DFT results

The removal of one surface atom as CF(g) on diamond(111), with one H on each top C atom, after replacing 18.3 H per nm² by F (cell area 0.88 nm²) was studied in RPBE//r2SCAN+rVV10 (remark: not checked against measurements; an upper bound), where its removal energy (at the easiest site found, with any ligands taken from the surface) equals 7.89 eV. Within r2SCAN+rVV10, the removal of one surface atom as Nb(g) on initially unpassivated niobium (110) surface with fluorine adsorbed to an areal density of 1.1 atoms/nm² (cell area 0.92 nm²) (remark: not checked against measurements; an upper bound) is found to have a removal energy (at the easiest site found, with any ligands taken from the surface) of 7.83 eV. Within rev-vdW-DF2//r2SCAN+rVV10, the removal of one surface atom as SiO(g) on surface formed by adsorbing 10.6 O per nm² on clean NiSi(010) (Miller indices in the Pnma cell whose shortest axis is b) (cell area 1.13 nm²) (remark: not checked against measurements; a rebuilt layer, which a real surface needn't reach; an upper bound; the starting surface has a lower form) is found to have a removal energy (at the easiest site found, with any ligands taken from the surface) of 4.10 eV. The removal of one surface atom as SiF3(g) on initially bare 4H-SiC(11-20), after adsorbing 14.9 HF per nm² (1.07 nm² cell) was studied in rev-vdW-DF2//r2SCAN+rVV10 (remark: not checked against measurements; a rebuilt layer, which a real surface needn't reach; an upper bound), where its removal energy (at the easiest site found, with any ligands taken from the surface) equals 4.32 eV. The removal of one surface atom as SiS(g) on S/Si(100), coverage 3.4 S nm⁻², adsorbed on the clean p(2×2) buckled-dimer reconstruction (cell area 1.18 nm²) was studied in RPBE//r2SCAN+rVV10 (remark: not checked against measurements; a rebuilt layer, which a real surface needn't reach; an upper bound), where its removal energy (at the easiest site found, with any ligands taken from the surface) equals 3.22 eV. Within rev-vdW-DF2//r2SCAN+rVV10, the removal of one surface atom as Au(g) on initially unpassivated gold (100) surface with chlorine adsorbed to an areal density of 3.0 atoms/nm² (cell area 1.34 nm²) (remark: not checked against measurements; an upper bound) is found to have a removal energy (at the easiest site found, with any ligands taken from the surface) of 3.69 eV. The removal of one surface atom as RuF5(g) on initially unpassivated ruthenium (10-10) surface with fluorine adsorbed to an areal density of 26.2 atoms/nm² (cell area 0.92 nm²) was studied in r2SCAN+rVV10 (remark: not checked against measurements; a rebuilt layer, which a real surface needn't reach; an upper bound; its electronic state is in doubt), where its removal energy (at the easiest site found, with any ligands taken from the surface) equals 2.93 eV. Within rev-vdW-DF2//r2SCAN+rVV10, the removal of one surface atom as Ge(g) on H-terminated Ge(110) (one H per top Ge) with 4.4 O per nm² adsorbed (cell area 1.36 nm²) (remark: not checked against measurements; an upper bound) is found to have a removal energy (at the easiest site found, with any ligands taken from the surface) of 6.15 eV. Within rev-vdW-DF2//r2SCAN+rVV10, the removal of one surface atom as TiI(g) on initially bare TiN(100), after adsorbing 1.4 I per nm² (0.71 nm² cell) (remark: not checked against measurements; an upper bound) is found to have a removal energy (at the easiest site found, with any ligands taken from the surface) of 8.37 eV. The removal of one surface atom as Ag(g) on initially bare Ag(100), after adsorbing 0.8 F per nm² (1.33 nm² cell) was studied in r2SCAN+rVV10 (remark: not checked against measurements; an upper bound), where its removal energy (at the easiest site found, with any ligands taken from the surface) equals 3.61 eV. The removal of one surface atom as In(g) on bare (110) facet of In0.5Ga0.5As (cell area 1.46 nm²) was studied in rev-vdW-DF2//r2SCAN+rVV10 (remark: not checked against measurements; an upper bound; the alloy is an ordered stand-in), where its removal energy (at the easiest site found, with any ligands taken from the surface) equals 3.91 eV. Within rev-vdW-DF2//r2SCAN+rVV10, the removal of one surface atom as H2O(g) on initially bare amorphous HfO2, after adsorbing 7.5 HCl per nm² (1.20 nm² cell) (remark: not checked against measurements; a rebuilt layer, which a real surface needn't reach; an upper bound; one patch of a glass that a learned potential made) is found to have a removal energy (at the easiest site found, with any ligands taken from the surface) of 1.08 eV. The removal of one surface atom as NF3(g) on ZrN(100) surface carrying 19.1 adsorbed fluorine atoms per nm², with no adsorbates beforehand (cell area 0.84 nm²) was studied in RPBE//r2SCAN+rVV10 (remark: not checked against measurements; a rebuilt layer, which a real surface needn't reach; an upper bound; the slab may be too thin), where its removal energy (at the easiest site found, with any ligands taken from the surface) equals 8.62 eV. Within rev-vdW-DF2//r2SCAN+rVV10, the removal of one surface atom as GaCl3(g) on GaN(10-10) (one NH2 per top Ga, one H per top N) after HCl adsorption of 8.1 nm⁻² (cell area 0.99 nm²) (remark: not checked against measurements; an upper bound) is found to have a removal energy (at the easiest site found, with any ligands taken from the surface) of 3.60 eV. The removal of one surface atom as W(g) on initially bare W(110), after adsorbing 7.1 Br per nm² (0.85 nm² cell) was studied in rev-vdW-DF2//r2SCAN+rVV10 (remark: not checked against measurements; an upper bound), where its removal energy (at the easiest site found, with any ligands taken from the surface) equals 9.66 eV. Within RPBE//r2SCAN+rVV10, the removal of one surface atom as AsCl3(g) on GaAs(110) surface carrying 17.7 adsorbed chlorine atoms per nm², with no adsorbates beforehand (cell area 1.35 nm²) (remark: not checked against measurements; a rebuilt layer, which a real surface needn't reach; an upper bound) is found to have a removal energy (at the easiest site found, with any ligands taken from the surface) of -0.55 eV. The removal of one surface atom as LaF3(g) on F-bearing fluorinated hexagonal La2O3(0001), restructured, after each of 0.8 O per nm² was replaced by 2 F (cell area 1.20 nm²) was studied in RPBE//r2SCAN+rVV10 (remark: not checked against measurements; an upper bound), where its removal energy (at the easiest site found, with any ligands taken from the surface) equals 3.51 eV. The removal of one surface atom as Rh(g) on initially unpassivated rhodium (100) surface with sulfur adsorbed to an areal density of 0.9 atoms/nm² (cell area 1.15 nm²) was studied in rev-vdW-DF2//r2SCAN+rVV10 (remark: not checked against measurements; an upper bound), where its removal energy (at the easiest site found, with any ligands taken from the surface) equals 7.03 eV. Within r2SCAN+rVV10, the removal of one surface atom as Ir(g) on initially unpassivated iridium (100) surface with nitrogen adsorbed to an areal density of 13.6 atoms/nm² (cell area 1.18 nm²) (remark: not checked against measurements; a rebuilt layer, which a real surface needn't reach; an upper bound) is found to have a removal energy (at the easiest site found, with any ligands taken from the surface) of 8.95 eV.